DFT results

Compound  Symmetry  System  Functional  Remark  Result
Au4In3Sn  Pmm2  uniaxially strained by -2.4% along [001]  GGA-PBE  doubtful  energy relative to the unstrained cell 2.084 meV/atom
ORuS  Pmn21  under biaxial strain of -1.6% in the (001) plane  SevenNet-l3i5 (machine-learned potential)  doubtful: it relaxed to a cell whose proportions differ from the given one's by over 8%  energy relative to the unstrained cell 2.659 meV/atom; mean in-plane stress, positive in tension -1.914 GPa
F3Li2Na  I4/mmm  uniaxially strained by +2% along [001]  GGA-PBE  -  energy relative to the unstrained cell 0.786 meV/atom; uniaxial stress, positive in tension 1.555 GPa
PdAu3Sn  P3m1  -2.25% biaxial strain in the (0001) plane  r²SCAN  doubtful  energy relative to the unstrained cell 8.030 meV/atom
GeSbScTe4  R3m  +1.6% biaxial strain in (0001), no Poisson relaxation  LDA  -  energy relative to the unstrained cell 4.533 meV/atom; mean in-plane stress, positive in tension 1.590 GPa
AgCu3O2  Cmce  under biaxial strain of -1% in the (001) plane  PET-OMAD-S (machine-learned potential)  -  energy relative to the unstrained cell 0.280 meV/atom; mean in-plane stress, positive in tension -0.312 GPa
Cd3SeTe2  C222  under biaxial strain of -3% in the (100) plane  bond-order (force field)  doubtful: it relaxed to a cell whose proportions differ from the given one's by over 8%  energy relative to the unstrained cell 14.86 meV/atom; mean in-plane stress, positive in tension -2.740 GPa
ordered Sr0.5Ca0.5FeO3  P4/mmm  under biaxial strain of +1.5% in the (100) plane  SevenNet-l3i5 (machine-learned potential)  -  energy relative to the unstrained cell 3.418 meV/atom; mean in-plane stress, positive in tension 3.098 GPa
ClP2SrTa  Ima2  under biaxial strain of +3.6% in the (001) plane  GGA-PBEsol  -  energy relative to the unstrained cell 20.49 meV/atom; mean in-plane stress, positive in tension 3.885 GPa
O3PbZr  Amm2  uniaxially strained by -1.6% along [100]  PET-OMAD-S+D3(BJ) (machine-learned potential)  -  energy relative to the unstrained cell 2.328 meV/atom; uniaxial stress, positive in tension -3.291 GPa
rock-salt SeY  -  under biaxial strain of +1.2% in the (001) plane  MACE-MPA-0 (machine-learned potential)  -  energy relative to the unstrained cell 4.150 meV/atom; mean in-plane stress, positive in tension 2.220 GPa
infinite-layer CaCoO2  P4/mmm  uniaxially strained by -2% along [100]  PET-OMat-S (machine-learned potential)  -  energy relative to the unstrained cell 1.409 meV/atom; uniaxial stress, positive in tension -2.029 GPa
GeSiO4  Cmmm  -1% biaxial strain in the (001) plane  PET-OMat-S+D3(BJ) (machine-learned potential)  -  energy relative to the unstrained cell 2.404 meV/atom; mean in-plane stress, positive in tension -4.538 GPa
rock-salt MgS  Fm-3m  +3% biaxial strain in the (001) plane, other dimensions held  MACE-MPA-0 (machine-learned potential)  -  energy relative to the unstrained cell 15.79 meV/atom; mean in-plane stress, positive in tension 4.398 GPa
Sc2InAl3Mg3O12  Cm  +0.5% biaxial strain in the (001) plane  r²SCAN  -  energy relative to the unstrained cell 0.440 meV/atom; mean in-plane stress, positive in tension 1.524 GPa
W4MoN5  Amm2  +2% uniaxial strain along [010], other dimensions held  GGA-PBE  doubtful  energy relative to the unstrained cell 7.668 meV/atom